We ran r2SCAN meta-GGA on a Rh$_\text{Nb}$ center (8-fold site) in Nb$_5$Si$_3$ (P6$_3$/mcm, #193) (1 in 20) and found that its energy of substitution is 0.4 eV. When Sr$_4$Zn (Pm$\bar{3}$m, #221) is calculated with BEEF-vdW, the density of electronic states g(E) within roughly 0.4 eV on either side of the Fermi level is 1.345 states/eV per atom. When NbV5C4 (P4/m) is calculated with LAK, the atomic volume is 10 Å³/atom. When ordered CaAuP$_{0.5}$Sb$_{0.5}$(11$\bar{2}$0) surface (P3m1, #156) (6.7 Å film) is calculated with HSE12s, the computed E$_g$ (direct) is 1.776 eV. We ran BEEF-vdW on the (100) surface of Pd8SnAs2 (P-1) (8.9 Å film) and found that its vacuum work function is 5.0 eV. We ran r2SCAN meta-GGA on Sc$_3$Co$_2$Si$_4$ (C2/m, #12) and found that its E$_f$ is -0.8 eV atom⁻¹. We ran r2SCAN meta-GGA on FeCo3Ni8 (P-31m) and found that its aggregate shear-wave velocity V$_S$ is 3.243 km/s and its Debye temperature from elastic wave velocities is 490.7 K. We ran DFT-LDA on Sb substituting for Sn in Zr5Sn3P (P63/mcm) (1 in 12) (remark: doubtful: it includes the strain energy of another functional's geometry) and found that its energy of substitution is -0.4 eV. We ran r2SCAN meta-GGA on NaAgBi$_2$W$_4$O$_{16}$ (Cm, #8) and found that its AgBiW$_2$O$_8$–NaBiW$_2$O$_8$ mixing energy (C2/m endmembers as reference) is 0.380 meV/atom. We ran DFT (PBEsol) on YMoO$_4$ (I4$_1$/amd, #141) and found that its computed VBM–CBM gap is 0.0 eV. Experiment gives KO (Cmce) a formation enthalpy of -494.1 kJ/mol for K2O2, or -1.28 eV/atom (298.15 K). We ran r2SCAN+D3(BJ)-ATM on KO (Cmce, #64) and found that its E$_f$ is -1.2 eV atom⁻¹. We ran MS1 on the (100) surface of AgIn2PSe2 (I-4m2) (4.2 Å film) (remark: doubtful: it includes the strain energy of another functional's geometry) and found that its γ$_{surf}$ is 0.3 J/m^2. When Cd substituting for Al in Pt2CuAl (P4/mmm) (1 in 8) is calculated with HSE06 hybrid DFT, the density of electronic states g(E) within roughly 0.4 eV on either side of the Fermi level is 0.179 states/eV per atom. When a Sc$_\text{Ti}$ center in corundum-type Ti$_2$O$_3$ (R$\bar{3}$c, #167) (1 in 16) is calculated with DFT (PBEsol), the energy of substitution is -1.2 eV. When Ga$_2$AlPAs$_2$(010) surface (Imm2, #44) (17.8 Å film) is calculated with DFT-LDA, the VBM depth below vacuum is 5.3 eV. We ran r2SCAN+rVV10 on a neutral Zn$_\text{i}$ center in zinc-blende ZnPo (32-atom cell) and found that its M$_{tot}$ per cell is 0.000 Bohr magnetons and its largest on-site spin moment is 0.000 Bohr magnetons. In experiments on Pd4P (amorphous), the shear modulus is 28.2 GPa and the Young's modulus is 80.5 GPa. When Pd$_4$P (I4$_1$/a, #88) is calculated with DFT (PBEsol), the density of electronic states g(E) within roughly 0.2 eV on either side of the Fermi level is 0.415 states/eV per atom, the Hill shear modulus is 45.31 GPa, the Hill Young's modulus E$_H$ is 125.7 GPa, the C11 is 262.3 GPa, the C12 is 125.5 GPa and the C13 is 156.4 GPa. When the (110) surface of VRu3Si2 (P4/mmm) (8.2 Å film) is calculated with MACE-MPA-0 (machine-learned potential), the γ$_{surf}$ is 2.0 J/m^2. When ScS(10$\bar{1}$0) surface (P6$_3$/mmc, #194) (6.1 Å film) is calculated with HISS (remark: doubtful: it includes the strain energy of another functional's geometry), the γ$_{surf}$ is 0.9 J/m^2. When Hf4Zr2C3O2 (C2) is calculated with r2SCAN+rVV10 (remark: doubtful: it includes the strain energy of another functional's geometry), the Zr$_6$C$_3$O$_2$–Hf$_6$C$_3$O$_2$ mixing energy (C2/m endmembers as reference) is -1.287 meV/atom. As measured, undoped In2Ge2O7 (C2/m) has a band gap of 4.43 eV. We ran HSE06 hybrid DFT on a Co$_\text{In}$ center in In$_2$Ge$_2$O$_7$ (Fd$\bar{3}$m, #227) (1 in 8) and found that its computed largest energy gap near the Fermi level is 1.760 eV, its computed energy of the lowest unoccupied state relative to the highest occupied state is 1.760 eV, its M$_{tot}$ per cell is 4 Bohr magnetons and its largest on-site spin moment is 3.147 Bohr magnetons. When YSc$_4$(110) surface (I4/m, #87) (5.2 Å film) is calculated with r2SCAN meta-GGA, the density of electronic states g(E) within roughly 0.2 eV on either side of the Fermi level is 2.357 states/eV per atom. We ran r2SCAN meta-GGA on a neutral V$_\text{Pd}$ center (site 1 of 2) in RuIrPd (P3m1, #156) (54-atom cell) and found that its mean radial displacement of the defect's first coordination shell (positive outward) is -0.041 angstrom and its largest displacement of a host atom is 0.055 angstrom. When Ti$_3$Nb$_2$Ru$_5$(110) surface (P4/mmm, #123) (8.7 Å film) is calculated with DFT-LDA (remark: doubtful: it includes the strain energy of another functional's geometry), the γ$_{surf}$ is 2.9 J/m^2. We ran r2SCAN meta-GGA on TiTaSb (I4/mmm) and found that its length of lattice vector a is 4.035 angstrom, its lattice parameter c is 14.33 angstrom, its ρ is 9.982 g/cm^3, its mean nearest-neighbor separation is 2.813 angstrom and its shortest interatomic distance is 2.793 angstrom. We ran HSE06 hybrid DFT on CaRu$_2$Ga$_5$ (C2/m, #12) and found that its density of electronic states g(E) within roughly 0.4 eV on either side of the Fermi level is 0.335 states/eV per atom. When Ga2Al2NP3 (R3m) is calculated with SevenNet-0+D3(BJ) (machine-learned potential), the lowest zone-centre optic mode frequency (negative when imaginary) is 68.26 cm⁻¹. We ran DFT-LDA on BaMgAsH(11$\bar{2}$0) surface (P3m1, #156) (9.0 Å film) and found that its electron affinity (EA) is 2.7 eV. We ran HSE06 hybrid DFT on Ti4VGe3 (C2/c) and found that its density of electronic states g(E) within roughly 0.4 eV on either side of the Fermi level is 0.470 states/eV per atom. We ran HSE06 hybrid DFT on Cu$_2$Ag$_4$Au$_2$Al (Cm, #8) and found that its computed VBM–CBM gap is 0.0 eV. When a Mn$_\text{Pt}$ center in pyrite-type PtN$_2$ (1 in 16) is calculated with r2SCAN meta-GGA, the M$_{tot}$ per cell is 3 Bohr magnetons and the largest on-site spin moment is 3.049 Bohr magnetons. We ran r2SCAN meta-GGA on Nb substituting for Th in K2BaThS4 (P2/m) (1 in 4) and found that its length of lattice vector a is 7.640 angstrom, its lattice parameter b is 4.249 angstrom, its lattice parameter c is 7.731 angstrom, its ⟨d⟩ from the doped site to its 6 NNs is 2.606 angstrom and its ΔV$_{atom}$/V$_{atom}$ is -2.775 %.